DFT results

At the hybrid DFT (HSE06) level, the vacancy-carbon pair (V_B–C_N) in h-boron nitride (space group P63/mmc) (at the measured lattice, charge -1, spin 1/2, about C1 symmetry, nucleus: B with 3 N at 1.42 to 1.47 Å, 2.4 Å from the atom with the most spin) (remark: a lower, rearranged state exists; in a test radical the isotropic part was over 25% off the all-electron value) shows a principal ¹¹B hyperfine value (smallest in size) of -0.05 MHz, a principal ¹¹B hyperfine value (middle in size) of -2.49 MHz, a principal ¹¹B hyperfine value (largest in size) of 3.78 MHz and a core-polarization part of the isotropic ¹¹B hyperfine coupling of -3.23 MHz.
According to r²SCAN-D4//ωB97X-D3(BJ), the reactant complex of the gas-phase abstraction Ru(PhEt)(chd) + F → Ru(cyclo[CH2CHCHCHCHCH])(PhEt) + HF (doublet; PhEt: ethylbenzene, chd: 1,3-cyclohexadiene) (remark: not checked against measurements) has an enthalpy at 298 K relative to the separated reactants of -258.7 kJ/mol.
According to DFT (r2SCAN), brittle cleavage parallel to the (101) crystallographic plane of tin dioxide (SnO2) (space group P42/mnm) (rutile-type structure, cut between atomic planes 1.03 Å apart, with O outermost on both sides) has a rigid separation energy (at a rigid opening of 0.15 Å) of 0.203 J/m², a rigid separation energy (at a rigid opening of 0.3 Å) of 0.649 J/m², a rigid separation energy (at a rigid opening of 0.45 Å) of 1.177 J/m², a rigid separation energy (at a rigid opening of 0.6 Å) of 1.698 J/m², a rigid separation energy (at a rigid opening of 0.8 Å) of 2.310 J/m² and a rigid separation energy (at a rigid opening of 1.05 Å) of 2.907 J/m².
According to BEEF-vdW on rescaled rev-vdW-DF2 geometries, subsurface interstitial F under the Si/Ti-terminated Ti5Si3(0001) surface (the most weakly bound atom of an adsorbed layer of 10.4 F atoms/nm² (5 per cell), with the others left on the surface, most stable site 2.15 to 4.3 Å deep) (remark: the same calculation in rev-vdW-DF2 missed its lab check on pure metals; reference state: metastable, as a structure with one of the layer's atoms under the surface lies lower) has an energy relative to F on the surface of -0.82 eV.
According to DD-r²SCAN, the zirconium-beryllium pair (Zr_Al–Be_Al) in wurtzite aluminum nitride (in its lowest form at each charge) (remark: not checked against measurements) has a lowest principal value of the elastic dipole (positive if it expands the crystal) (charge +1, Fermi level at the valence band top) of 6.4 eV, a middle principal value of the elastic dipole (positive if it expands the crystal) (charge +1, Fermi level at the valence band top) of 6.8 eV and a highest principal value of the elastic dipole (positive if it expands the crystal) (charge +1, Fermi level at the valence band top) of 14.3 eV.
According to r²SCAN ΔSCF on r²SCAN+rVV10 geometries, a Hf atom (in C6H18HfN3; bonded to 3 N, and to 2 Si of the surface) of reacted HfCp(NMe2)3 (split into C6H18HfN3 (on Si and Ti) and C5H5 (on Ti)) on clean C54-TiSi2(001) (coverage 0.64 per nm²) (remark: its lab check passed, but had no case like this; the thin slab distorts; the surface is metastable, as it has a lower form; its calibration, in a metal, may not carry over; other products may be lower; less sure for a transition metal in a compound) has a core-level Hf 4f7/2 binding energy (from the Fermi level, calibrated to one measured line) of 14.85 eV.
According to harmonic transition-state theory on optB88-vdW//rev-vdW-DF2, the reaction HI* → H* + I* on Ru(0001) precovered with 0.6 cymene per nm² (1.59 nm² cell, cymene: p-cymene) (remark: the same calculation in rev-vdW-DF2 missed its lab check on clean surfaces' barriers; an adsorbed state may be short-lived; the path may rise further; only an estimate, as no saddle converged) has a log10 of the forward rate constant in s⁻¹ (200 °C) of 11.1, a log10 of the forward rate constant in s⁻¹ (300 °C) of 11.4 and a log10 of the forward rate constant in s⁻¹ (400 °C) of 11.7.
At the DFT (r2SCAN) level, a Zn atom (bonded to 4 O; 2.89 Å from the defect) at interstitial H (charge -1; as H on metal; nearest metals In at 1.8 Å, In at 1.9 Å, Zn at 2.9 Å, Zn at 3.0 Å and Zn at 3.2 Å) in amorphous ternary oxide containing indium and zinc in a mole ratio of 1 to 1 (remark: not checked against measurements; a learned potential made the glass; usually not the lowest form at this charge; without the cell's charged background, about 0.2 eV higher per unit of positive charge; with the core hole its sign may differ) shows an initial-state Zn 1s binding-energy shift (relative to its element's mean in the defect-free film) of -0.18 eV and an initial-state Zn 1s binding-energy shift (relative to the same atom without the defect) of 0.07 eV.